Calculated properties

SnCdTeSe (space group P1), on the lattice of SnGeTeSe; WC; density of states within about 0.2 eV of the Fermi level: 0.222 states/eV per atom
rhombohedral elemental antimony, +3.6% biaxial strain in the (0001) plane; DFT-PBE (remark: doubtful); density of states within about 0.2 eV of the Fermi level: 0.073 states/eV per atom
Ni3Pd (space group Cmmm); DFT (LDA); density of states within about 0.2 eV of the Fermi level: 1.610 states/eV per atom; mean Fermi velocity: 2.578 10⁵ m/s; spin polarisation near the Fermi level: -51.58 %; largest spin moment on one atom: 0.557 μB
AuBi4 (space group Ccce), on the lattice of AuSn4; DFT-r2SCAN; density of states within about 0.2 eV of the Fermi level: 0.435 states/eV per atom
YbMn2SbBi (space group P3m1), +0.8% uniaxial strain along [0001]; DFT-PBEsol (remark: doubtful); density of states within about 0.2 eV of the Fermi level: 0.271 states/eV per atom
VReS2Te2 (space group P-6m2), +0.75% biaxial strain in the (0001) plane; r2SCAN+rVV10; density of states within about 0.2 eV of the Fermi level: 0.557 states/eV per atom
WReSSe3, 2D sheet, +1.5% biaxial strain in its plane; DFT-r2SCAN; density of states within about 0.2 eV of the Fermi level: 0.444 states/eV per atom
Co2PtAl (space group Pmmm), +1.6% biaxial strain in the (100) plane; DFT-PBEsol; density of states within about 0.2 eV of the Fermi level: 1.208 states/eV per atom; mean Fermi velocity: 2.280 10⁵ m/s; spin polarisation near the Fermi level: -64.96 %; largest spin moment on one atom: 1.179 μB; energy relative to the unstrained cell: 8.227 meV/atom; mean in-plane stress, positive in tension: 6.611 GPa
Hf3Nb2C5 (space group R-3m), at 2.5 GPa; DFT-PBEsol; density of states within about 0.2 eV of the Fermi level: 0.289 states/eV per atom
LiPtIn2 (space group Fm-3m); DFT-r2SCAN; density of states within about 0.2 eV of the Fermi level: 0.230 states/eV per atom; mean Fermi velocity: 11.89 10⁵ m/s
CdPb3SeTe3 (space group P4/mmm), on the lattice of CdHg3SeTe3; DFT (LDA) (remark: doubtful); density of states within about 0.2 eV of the Fermi level: 0.075 states/eV per atom
VSiC2 (space group P63mc); DFT-PBE; density of states within about 0.2 eV of the Fermi level: 0.503 states/eV per atom
AuCuSn8 (space group C222), -0.8% uniaxial strain along [010]; vdW-DF-cx (remark: doubtful); density of states within about 0.2 eV of the Fermi level: 0.465 states/eV per atom
CaTi2Pb2 (space group P4/nmm); DFT-PBE; density of states within about 0.2 eV of the Fermi level: 1.663 states/eV per atom
CoNiB2 (space group P4/mmm); DFT-PBE; density of states within about 0.2 eV of the Fermi level: 0.491 states/eV per atom; mean Fermi velocity: 3.361 10⁵ m/s
Li2MgTl (space group Fm-3m); DFT-PBE; density of states within about 0.2 eV of the Fermi level: 0.319 states/eV per atom; mean Fermi velocity: 10.09 10⁵ m/s
NbCrSi (space group P-62m); WC; density of states within about 0.2 eV of the Fermi level: 0.517 states/eV per atom
HfSTe (space group P3m1), +2% uniaxial strain along [11-20], other dimensions held; DFT-r2SCAN; density of states within about 0.2 eV of the Fermi level: 0.111 states/eV per atom
VW2 (space group Fmmm), +1.6% biaxial strain in the (001) plane, other dimensions held; LDA+SOC; density of states within about 0.2 eV of the Fermi level: 0.547 states/eV per atom; mean Fermi velocity: 6.081 10⁵ m/s
TaW6Mo (space group R-3m), +2.25% shear strain between [0001] and [1-100]; optB88-vdW; density of states within about 0.2 eV of the Fermi level: 0.406 states/eV per atom
GeSiCSn (space group P3m1), -1.6% uniaxial strain along [11-20]; DFT (LDA); density of states within about 0.2 eV of the Fermi level: 0.049 states/eV per atom; energy relative to the unstrained cell: 2.857 meV/atom; uniaxial stress, positive in tension: -3.146 GPa
TaSnS2Se2 (space group P-6m2); DFT-r2SCAN; density of states within about 0.2 eV of the Fermi level: 0.382 states/eV per atom
LaRh2InBi (space group I4mm); DFT-PBE; density of states within about 0.2 eV of the Fermi level: 0.711 states/eV per atom
AlB3N3P (space group P3m1), at 1.5 GPa; DFT-PBE; density of states within about 0.2 eV of the Fermi level: 0.089 states/eV per atom
MgMnSc2 (space group Pmm2), at 8 GPa; DFT-PBE; density of states within about 0.2 eV of the Fermi level: 1.039 states/eV per atom; spin polarisation near the Fermi level: -29.92 %; largest spin moment on one atom: 2.429 μB
NbZr2CN2 (space group P3m1); DFT-PBE; density of states within about 0.2 eV of the Fermi level: 0.333 states/eV per atom; Drude plasma energy (mean over directions): 6.269 eV; Drude plasma energy (in the basal plane): 6.397 eV; Drude plasma energy (along c): 6.003 eV; resistivity times mean free path, ρλ (mean over directions): 9.738 10⁻¹⁶ Ω m²; resistivity times mean free path, ρλ (in the basal plane): 9.201 10⁻¹⁶ Ω m²
PtNiSi4 (space group R-3m); LAK; density of states within about 0.2 eV of the Fermi level: 0.298 states/eV per atom
Cu2MnSn (space group Ama2), +0.5% uniaxial strain along [100]; DFT-PBEsol (remark: not the ground state); density of states within about 0.2 eV of the Fermi level: 0.695 states/eV per atom; spin polarisation near the Fermi level: -29.56 %; largest spin moment on one atom: 2.644 μB; energy relative to the unstrained cell: 0.216 meV/atom; uniaxial stress, positive in tension: 0.791 GPa; vs expt.: unstrained Cu2MnSn (Heusler, Fm-3m): ordered moment 4.1 μB (for Mn)
HfC (hafnium(IV) carbide) (space group P63/mmc), on the lattice of HfN; DFT-PBEsol; density of states within about 0.2 eV of the Fermi level: 0.231 states/eV per atom
W4Mo3 (space group C2/m), -0.75% uniaxial strain along [001]; DFT-PBEsol; density of states within about 0.2 eV of the Fermi level: 0.534 states/eV per atom; energy relative to the unstrained cell: 0.902 meV/atom; uniaxial stress, positive in tension: -2.485 GPa
ScZrCu2 (space group Pm); DFT-PBE; density of states within about 0.2 eV of the Fermi level: 0.827 states/eV per atom; mean Fermi velocity: 1.962 10⁵ m/s
TiReS4 (space group P-6m2), at 1 GPa; rVV10; density of states within about 0.2 eV of the Fermi level: 0.736 states/eV per atom